First-principles data

1. ScHf2TaO8 (space group I-4), +1% equibiaxial strain in (001): HSE calculated lowest direct band-gap energy E_dir 5.472 eV
2. Ga2Al2PAs3 (space group Cm): GGA-PBE calculated lowest direct band-gap energy E_dir 0.874 eV
3. Al2SbBi (space group P-4m2): PBE0 calculated lowest direct band-gap energy E_dir 2.095 eV
4. β-lithium arsenate, uniaxial strain ∥ [001]: +2.4%, transverse dimensions constant: GGA-PBEsol calculated lowest direct band-gap energy E_dir 4.274 eV
5. Zr3TiSe8 (space group Pmm2): r2SCAN0 calculated lowest direct band-gap energy E_dir 2.283 eV
6. Ge2BiSbTe5 (space group Cm), -1.5% equibiaxial strain in (001): vdW-DF-cx calculated lowest direct band-gap energy E_dir 0.290 eV
7. NaBiHf2O6 (space group P4/mmm): GW (G0W0 from PBE) calculated lowest direct band-gap energy E_dir 3.629 eV
8. MgLaLuSe4 (space group I4mm): HSE06@PBE calculated lowest direct band-gap energy E_dir 2.415 eV